Within BEEF-vdW, TaFeCoSi [F-43m] is found to have a total magnetic moment per atom of 0.50 μ_B/atom. NaGdSe2 [R-3m] (-2.4% biaxial strain parallel to (0001), zero out-of-plane strain) was studied in BLYP+U, where its total magnetic moment per atom equals 1.75 μ_B/atom. Within r2SCAN+rVV10, CrNi5 [P4/mmm] is found to have a total magnetic moment per atom of 0.61 μ_B/atom. Within DFT (r2SCAN), Mn2As [P4/nmm] (+3% [100] uniaxial strain, lateral dimensions fixed) is found to have a total magnetic moment per atom of 2.53 μ_B/atom. BaNi2Pb2O7 [I4/mmm] was studied in DFT (r2SCAN) (remark: not the ground state), where its total magnetic moment per atom equals 0.33 μ_B/atom. Within r2SCAN+rVV10, AgFeSe2 [I-42d] (lattice fixed to that of AgFeS2) is found to have a total magnetic moment per atom of 0.00 μ_B/atom. Within mBEEF, Co3NiRu4 [Im-3m] is found to have a total magnetic moment per atom of 0.94 μ_B/atom. Within hybrid DFT (HSE06), CoPd2Al3 [P4/mmm] (remark: doubtful: it relaxed to a cell whose proportions differ from the given one's by over 8%) is found to have a total magnetic moment per atom of 0.24 μ_B/atom. MnRh2Al3 [P4/mmm] ((001) biaxial strain, ε = +1.5%) was studied in DFT-LDA, where its total magnetic moment per atom equals 0.24 μ_B/atom. Within WC, CoNi2Ga [P4/mmm] (-3% [001] uniaxial strain, lateral dimensions fixed) is found to have a total magnetic moment per atom of 0.47 μ_B/atom. Within DFT-LDA, CsOsF6 [R-3] is found to have a total magnetic moment per atom of 0.38 μ_B/atom. Within DFT (PBEsol), MnAg2AuS4 [I-42m] (+0.5% biaxial strain in the (001) plane) is found to have a total magnetic moment per atom of 0.24 μ_B/atom. Fe6ZnGe [P4/mmm] ((001) biaxial strain, ε = +0.8%) was studied in PBEsol+SOC, where its total magnetic moment per atom equals 1.75 μ_B/atom. Within DFT (r2SCAN), Ni8Sn [I4/mmm] ((001) biaxial strain, ε = -1.5%) is found to have a total magnetic moment per atom of 0.45 μ_B/atom. Within DFT-LDA, MnFe2Co3 [P4/mmm] (+1.2% biaxial strain in the (110) plane) is found to have a total magnetic moment per atom of 2.32 μ_B/atom. Within DFT (PBEsol), NiAuTe [F-43m] (lattice fixed to that of NiCuTe) is found to have a total magnetic moment per atom of 0.00 μ_B/atom. SrFe2O6 [P-31m] was studied in DFT (r2SCAN) (remark: not the ground state), where its total magnetic moment per atom equals 0.67 μ_B/atom. Within WC, Ni2In-type MnCoGe is found to have a total magnetic moment per atom of 1.08 μ_B/atom. Experiment gives it a saturation moment per atom of 0.92 μB (Ni2In type, approximate). VCrRu2 [P4/mmm] was studied in WC, where its total magnetic moment per atom equals 0.61 μ_B/atom. Within DFT (PBEsol), FeTe5 [C2/m] is found to have a total magnetic moment per atom of 0.15 μ_B/atom. Within HSE03, Cr2Pt4NiPd [I4/mmm] is found to have a total magnetic moment per atom of 1.09 μ_B/atom. Within vdW-DF2, Co2Ni [P-3m1] is found to have a total magnetic moment per atom of 1.29 μ_B/atom. Within DFT (r2SCAN), Zr2MnVPt4 [Cmmm] is found to have a total magnetic moment per atom of 0.84 μ_B/atom. Within optB86b-vdW, L12 Ni3Al (+2% uniaxial strain parallel to [001]) is found to have a total magnetic moment per atom of 0.18 μ_B/atom. Experimentally, unstrained Ni3Al (L12, Pm-3m) has a saturation moment per atom of 0.0575 μB.